- trigonal HfTi3C2As2 (11-20) surface [#156], 6.4 Å thick layer: r2SCAN+SOC electronic DOS in a window of about ±0.2 eV centered on the Fermi energy 0.594 states/eV per atom